Simulation summary

At the ωB97M-V//ωB97X-D3(BJ) level, gaseous PbBr3 (name: lead tribromide) (remark: not checked against measurements) shows a vertical ionization energy of 9.45 eV, an adiabatic ionization energy (the cation is rearranged) of 8.37 eV, a vertical electron affinity of 4.04 eV, an adiabatic electron affinity of 4.59 eV and an anion vertical detachment energy of 4.83 eV.

At the HSE06 level, a Si dangling bond bonded to two Si atoms and one Ge atom near the interface of a HfO₂/SiO₂ gate stack on strained Si₀.₅Ge₀.₅(001), Si₀.₅Ge₀.₅ at the in-plane lattice constant of Si (0.6 Å into the Si0.5Ge0.5 from interface 1, the upper (001) face of Si0.5Ge0.5 against SiO2) (remark: one site in one model; one charge is only metastable; this method failed its lab check on Si and SiC) shows a transition level above valence band of Si0.5Ge0.5 (+1/0) of -0.21 eV, a transition level below conduction band of Si0.5Ge0.5 (+1/0) of 0.95 eV, a transition level above valence band of amorphous SiO2 (+1/0) of 4.28 eV, a transition level below conduction band of amorphous SiO2 (+1/0) of 3.19 eV, a transition level above valence band of amorphous HfO2 (+1/0) of 3.50 eV and a transition level below conduction band of amorphous HfO2 (+1/0) of 2.06 eV.

At the transition-state theory on HSE06-D3(BJ)//r²SCAN+rVV10 level, the reaction GaCl3(g) + H* → GaCl2* + HCl(g) (exchange with a surface group; the two bonds swap partners) at a surface Si atom on Si(110)-H surface (1.25 nm² cell) (remark: not checked against measurements; a higher saddle may lie on the way; other bonds change too) shows a log10 of the rate constant of crossing the barrier in s⁻¹ (from the adsorbed state, 800 °C) of 6.3 and a log10 of the rate constant of crossing the barrier in s⁻¹ (from the adsorbed state, 1000 °C) of 7.4.

At the r²SCAN+rVV10//rev-vdW-DF2 level, decomposition of adsorbed CHC to adsorbed CH and adsorbed atomic carbon on the Pt(111) surface (remark: the same calculation in rev-vdW-DF2 missed its lab check) shows an activation barrier from the adsorbed reactant of 0.57 eV.

According to r2SCAN, an O atom (bonded to 1 In, 1 Ga and 1 Zn; 2.92 Å from the defect) at an O vacancy (charge 0; the missing O was bonded to 2 In, 1 Ga and 1 Zn; nearest metals In at 1.9 Å, In at 2.2 Å, Ga at 2.4 Å, Zn at 3.0 Å and Zn at 3.4 Å) in a-In–Ga–Zn–O with cation ratio In:Ga:Zn = 2:1:3 (remark: such values missed their lab check; a learned potential made the glass; includes a lasting rearrangement of the glass) has a quadrupole coupling C_Q of ¹⁷O of 4.57 MHz and a field-gradient asymmetry η of 0.15.

According to r²SCAN + transition-state theory with r²SCAN vibrations, an adatom of titanium on the C54 TiSi₂(111) surface that ends in a plane of silicon (ideal cut, with a the shortest axis and c the longest) (remark: this method missed its lab check on pure metals' adatoms; a lower path may exist; uses lower magnetic states in which it wasn't relaxed; another, rearranged cut of this plane is lower; the path runs obliquely to this direction) has a log10 of the defect's own diffusion coefficient in cm²/s at 300 °C (along [-110]) of -16.6, a log10 of the surface mass-transport diffusivity δD in cm³/s at 100 °C (along [-110], stoichiometric crystal) of -48.3, a log10 of the surface mass-transport diffusivity δD in cm³/s at 300 °C (along [-110], stoichiometric crystal) of -34.9 and a log10 of the surface mass-transport diffusivity δD in cm³/s at 400 °C (along [-110], stoichiometric crystal) of -31.2.

According to LAK on r²SCAN geometries, a Zn atom (with a share of the trapped electrons; neighbours O at 1.90, 1.94 and 1.99 Å; nearest metal In at 2.66 Å; 2.36 Å from the defect) at interstitial H (charge -1; as a hydroxyl; nearest metals Zn at 2.4 Å, Zn at 2.4 Å, In at 2.5 Å, In at 2.6 Å and Zn at 3.4 Å) in a-InZnO (In:Zn = 1:3) (remark: such values missed their lab check; a learned potential made the glass; it may ionize in a larger cell; metals trap two of the electrons, and in HSE06 such forms are almost never as stable as charge +1) has a quadrupole coupling C_Q of ⁶⁷Zn of 34.7 MHz and a field-gradient asymmetry η of 0.18.

According to HSE06 on r²SCAN+rVV10 geometries, wurtzite GaN alloyed with Yb at 16.7% of the cation sites (stress-free, one quasi-random Ga40Yb8N48 cell, lowest unconstrained path found for polarization reversal in 48 formula units) (remark: not checked against measurements) has a switching barrier of 88.6 meV per formula unit.

At the r²SCAN + transition-state theory level, interstitial H in amorphous In-Ga-Zn-O with an In:Ga:Zn atomic ratio of 1:2:1 (171-atom sample no. 7) (remark: a learned potential made the glass; not checked against measurements) shows a ratio of the proton's diffusivity to the deuteron's (at 100 °C) of 2.9, a ratio of the proton's diffusivity to the deuteron's (at 200 °C) of 2.2, a ratio of the proton's diffusivity to the deuteron's (at 300 °C) of 1.9 and a ratio of the proton's diffusivity to the deuteron's (at 400 °C) of 1.7.

At the scalar-relativistic MP2 level, a pair of neutral H and Fe atoms in vacuum (lowest electronic state found, head-on collision, by centre-of-mass energy) (remark: not checked against measurements) shows a distance of closest approach (at 3 eV) of 0.981 Å, a distance of closest approach (at 10 eV) of 0.804 Å, a distance of closest approach (at 30 eV) of 0.616 Å, a distance of closest approach (at 100 eV) of 0.4257 Å, a distance of closest approach (at 300 eV) of 0.2819 Å and a distance of closest approach (at 1000 eV) of 0.1525 Å.

According to PBE0-D3(BJ), gaseous MoCl5(PH3) has a shortest Mo-Cl distance (centre to ligand) of 2.225 Å, a longest Mo-Cl distance (centre to ligand) of 2.318 Å, a Mo-P distance (centre to ligand) of 2.585 Å, an intrinsic atomic orbital charge on the central Mo of 1.14 e and a Bader charge on the central Mo of 2.06 e.

According to HSE06-D3//r²SCAN+rVV10, HCl adsorbed on fluorinated monoclinic HfO2(001), with 7.6 bridging F per nm² (coverage 0.95 per nm², reacted: split into Cl (on Hf) and H (on O), 1 Cl-H bond opened) (remark: not checked against measurements; one of several forms of this termination; the surface is metastable, as it has a lower form) has a reactive adsorption energy from the gas (negative if exothermic) of -1.44 eV.